We ran optB88-vdW//rev-vdW-DF2 on the elementary step CH3CHCH2* → CH2CHCH2* + H* on the Si-precovered (15.8 per nm²) Si-terminated PtSi(011) surface, axes b < a < c (1.58 nm² cell) (remark: the same calculation in rev-vdW-DF2 missed its lab check on clean surfaces' barriers; the surface itself rearranges; the layer rearranges into a lower form than its reference; an adsorbed state may be short-lived; the barrier may be too high, as the path starts above the reactants' lowest state; the search may have missed a lower arrangement of the layer) and found that its E_TS − E(separately adsorbed products) is 1.85 eV.

When the reaction HCOOH* → HCO* + OH* on Ru(0001) precovered with 3.1 Me-amd per nm² (1.59 nm² cell, Me-amd: N,N'-dimethylacetamidinate) is calculated with rev-vdW-DF2 (remark: this method missed its lab check on clean surfaces' barriers; an adsorbed state may be short-lived), the E_TS − E(separately adsorbed products) is 1.07 eV.

When the reaction HI* → H* + I* on Si-terminated tetragonal MoSi2(112) precovered with 6.5 I per nm² (1.24 nm² cell) is calculated with optB88-vdW//rev-vdW-DF2 (remark: the same calculation in rev-vdW-DF2 missed its lab check on clean surfaces' barriers; the surface itself rearranges; the layer rearranges into a lower form than its reference; the layer rearranges into a higher form than its reference, and a lower one may exist; the layer has a lower arrangement that the search missed), the E_TS − E(separately adsorbed products) is 0.83 eV.

When the reaction SiH2Cl2* → SiH2Cl* + Cl* on Si-terminated NbSi2(10-12) precovered with 7.8 CH3 per nm² (1.53 nm² cell) is calculated with optB88-vdW//rev-vdW-DF2 (remark: the same calculation in rev-vdW-DF2 missed its lab check on clean surfaces' barriers; the surface itself rearranges; the layer rearranges into a higher form than its reference, and a lower one may exist; may include a further rebuilding of the surface), the E_TS − E(separately adsorbed products) is 1.27 eV.

We ran RPBE//rev-vdW-DF2 on the surface reaction SiH4(ads) → SiH3(ads) + H(ads) on Ni/Si-terminated NiSi(111) initially covered with CH2CHCH2 at 1.7 per nm² (1.16 nm² cell) and found that its E_TS − E(separately adsorbed products) is 1.38 eV and its apparent activation barrier, referenced to the gas-phase reactant is 0.38 eV.

When the reaction dmap* → CH3N(CH3)CH2C(CH3)O* + H* on Al/Ni-terminated NiAl(110) precovered with 6.4 O per nm² (0.94 nm² cell, dmap: 1-dimethylamino-2-propoxide) is calculated with optB88-vdW//rev-vdW-DF2 (remark: the same calculation in rev-vdW-DF2 missed its lab check on clean surfaces' barriers; the surface itself rearranges; the layer rearranges into a higher form than its reference, and a lower one may exist; the barrier may be too high, as the path starts above the reactants' lowest state; the search may have missed a lower arrangement of the layer), the E_TS − E(separately adsorbed products) is 0.65 eV.

When the elementary step Si3H8(ads) → SiH3SiHSiH3(ads) + H(ads) on CsCl-structured RuSi(110) terminated by both Ru and Si, at a trimethylenemethane precoverage of 2.1 nm⁻² (0.97 nm² cell, tmm: trimethylenemethane) is calculated with r²SCAN+rVV10//rev-vdW-DF2 (remark: the same calculation in rev-vdW-DF2 missed its lab check on clean surfaces' barriers; the surface itself rearranges; a bond is so stretched that an adsorbate may be little more than its pieces; the layer rearranges into a higher form than its reference, and a lower one may exist; the barrier may be far too high, as the path may not begin at the reactant's lowest pose), the E_TS − E(separately adsorbed products) is 0.95 eV.

We ran RPBE//rev-vdW-DF2 on Si3H8(ads) → SiH3SiH2(ads) + SiH3(ads) on TaSi2(10-12) (Si termination, Br precoverage 7.9 nm⁻²) (1.53 nm² cell) (remark: the surface itself rearranges; an adsorbed state may be short-lived; the layer has a lower arrangement that the search missed; the layer rearranges into a higher form than its reference, and a lower one may exist; may include a further rebuilding of the surface; only an estimate, as no saddle converged) and found that its E_TS − E(separately adsorbed products) is 1.12 eV.